Computed values

DFT-PBEsol gives a single Mo adatom on the Ru_0.75Ag_0.25 top layer of Ru(0001) (remark: the added element's arrangement is assumed) a nearest-neighbor Ru distance at the lowest-energy site of 2.33 Å, a perpendicular height over the clean surface's highest atom, in the most favorable site of 1.27 Å, a Bader charge at the lowest-energy site of 0.48 e and an adatom spin moment magnitude (Hirshfeld) at the preferred adsorption site of 0.00 μB.